DFT results

CdMnOS (Pmmn), parallel (FM) spin order
functional: WC
density of states within about 0.4 eV of the Fermi level: 0.339 states/eV per atom
spin polarisation near the Fermi level: 17.62 %
largest spin moment on one atom: 3.687 μB

CrCoPt6 (P4mm)
functional: PBEsol
density of states within about 0.4 eV of the Fermi level: 1.304 states/eV per atom
shear modulus (Hill average): 110.3 GPa
Young's modulus (Hill average): 290.1 GPa
elastic constant C11: 372.8 GPa
elastic constant C12: 209.2 GPa
elastic constant C13: 205.0 GPa

CdNi2 (Pnma)
functional: r2SCAN+rVV10
density of states within about 0.4 eV of the Fermi level: 0.933 states/eV per atom
spin polarisation near the Fermi level: -37.20 %
largest spin moment on one atom: 0.269 μB

MnAl6 (Cmcm), -1.5% uniaxial deformation along [001]
functional: PBEsol
density of states within about 0.4 eV of the Fermi level: 0.346 states/eV per atom
energy relative to the unstrained cell: 1.565 meV/atom
uniaxial stress, positive in tension: -2.258 GPa

Nb3Cr5C4 (P4mm), FM
functional: LDA
density of states within about 0.4 eV of the Fermi level: 0.641 states/eV per atom
spin polarisation near the Fermi level: 14.96 %
largest spin moment on one atom: 1.458 μB

MnAu2Ga (Pmmm)
functional: HISS
density of states within about 0.4 eV of the Fermi level: 0.256 states/eV per atom
largest spin moment on one atom: 4.481 μB

InGeSb (Cm), on the lattice of InSnSb
functional: PBEsol
density of states within about 0.4 eV of the Fermi level: 0.497 states/eV per atom

Hf3Zr2MnGaSb2 (Amm2), nonmagnetic calculation
functional: LDA
density of states within about 0.4 eV of the Fermi level: 0.974 states/eV per atom

Ti8GaC4 (I4/m)
functional: mBEEF
density of states within about 0.4 eV of the Fermi level: 0.577 states/eV per atom

4Hb-TaS2 (P63/mmc), +0.5% biaxial strain in the (0001) plane
functional: r2SCAN+D3(BJ)
density of states within about 0.4 eV of the Fermi level: 0.512 states/eV per atom
energy relative to the unstrained cell: 0.752 meV/atom
mean in-plane stress, positive in tension: 1.253 GPa

Hf3ZrPd4Ge4 (Cm), +1% uniaxial deformation along [100], cell otherwise fixed
functional: PBEsol
density of states within about 0.4 eV of the Fermi level: 0.268 states/eV per atom
energy relative to the unstrained cell: 1.128 meV/atom
uniaxial stress, positive in tension: 2.129 GPa

FeCoMn (Pnma), +2% uniaxial deformation along [010]
functional: HSE06
density of states within about 0.4 eV of the Fermi level: 0.642 states/eV per atom
energy relative to the unstrained cell: 6.184 meV/atom
uniaxial stress, positive in tension: 10.08 GPa

LaTiNi (Pnma)
functional: HSE12s
density of states within about 0.4 eV of the Fermi level: 0.743 states/eV per atom

ZrIr2SiGe (I4mm), -3% uniaxial deformation along [001]
functional: PBEsol
density of states within about 0.4 eV of the Fermi level: 0.365 states/eV per atom
energy relative to the unstrained cell: 13.40 meV/atom
uniaxial stress, positive in tension: -8.952 GPa

Tl-2212 (Ba2CaCu2Tl2O8), 16 GPa
functional: WC
density of states within about 0.4 eV of the Fermi level: 0.154 states/eV per atom

Nb5B6 (Cmmm)
functional: LAK
density of states within about 0.4 eV of the Fermi level: 0.266 states/eV per atom

Mn3Fe3PdNi (Cmcm)
functional: MS-PBEl
density of states within about 0.4 eV of the Fermi level: 0.697 states/eV per atom
spin polarisation near the Fermi level: 33.96 %
largest spin moment on one atom: 3.399 μB

Ru6Cu2IrCo6 (Cm), +0.8% uniaxial deformation along [001]
functional: HISS
remark: not the ground state
density of states within about 0.4 eV of the Fermi level: 0.417 states/eV per atom
spin polarisation near the Fermi level: -27.54 %
largest spin moment on one atom: 2.406 μB

V2MnIr9 (P4/mmm)
functional: HSEsol
remark: not the ground state
density of states within about 0.4 eV of the Fermi level: 0.468 states/eV per atom
spin polarisation near the Fermi level: 24.94 %
largest spin moment on one atom: 4.025 μB

Cd2GeSe4 (Aem2)
functional: PBEsol+D3(BJ)
density of states within about 0.4 eV of the Fermi level: 0.103 states/eV per atom

V3Cr4 (R-3)
functional: MS2
density of states within about 0.4 eV of the Fermi level: 0.896 states/eV per atom

Au4In3Sn3Sb2 (R3m), (0001) biaxial strain, ε = +1%
functional: PBEsol+D3(BJ)
density of states within about 0.4 eV of the Fermi level: 0.441 states/eV per atom

Hf3TaS2Te5Se (Pm), (010) biaxial strain, ε = +1.5%
functional: r2SCAN+D3(BJ)
density of states within about 0.4 eV of the Fermi level: 0.373 states/eV per atom
energy relative to the unstrained cell: 2.625 meV/atom
mean in-plane stress, positive in tension: 0.972 GPa

LaPt2Ge2 (I4/mmm), fixed UPt2Ge2 cell
functional: AM05
density of states within about 0.4 eV of the Fermi level: 0.667 states/eV per atom

Ni2MnFe (Pmmm)
functional: vdW-DF-cx
remark: doubtful
density of states within about 0.4 eV of the Fermi level: 0.941 states/eV per atom
spin polarisation near the Fermi level: -6.20 %
largest spin moment on one atom: 2.746 μB

ordered ZrSe1.5Te0.5 (C2/m), +1.5% uniaxial deformation along [010]
functional: rev-vdW-DF2
density of states within about 0.4 eV of the Fermi level: 0.219 states/eV per atom
energy relative to the unstrained cell: 1.260 meV/atom
uniaxial stress, positive in tension: 1.137 GPa

La4Ni6Au2SiGe7 (I-42m), +1% biaxial strain in the (001) plane
functional: PBEsol
density of states within about 0.4 eV of the Fermi level: 0.565 states/eV per atom
energy relative to the unstrained cell: 1.612 meV/atom
mean in-plane stress, positive in tension: 1.552 GPa

Ag3AuSb4Te4 (P-1), P-1 atomic arrangement with 50% mixed pairs
functional: r²SCAN
density of states within about 0.4 eV of the Fermi level: 0.275 states/eV per atom

WNb3S7Te (Pm), +2.4% biaxial strain in (001), no Poisson relaxation
functional: vdW-DF-C09
density of states within about 0.4 eV of the Fermi level: 0.609 states/eV per atom

La4FeCuCo2Ge8 (Cm)
functional: MS-B86bl
density of states within about 0.4 eV of the Fermi level: 0.516 states/eV per atom

Zr4FeN2 (Cmcm), FM
functional: SOGGA
density of states within about 0.4 eV of the Fermi level: 0.552 states/eV per atom
spin polarisation near the Fermi level: -0.07 %

Co8Rh3 (C2/m)
functional: BEEF-vdW
density of states within about 0.4 eV of the Fermi level: 1.299 states/eV per atom
spin polarisation near the Fermi level: -40.55 %
largest spin moment on one atom: 1.759 μB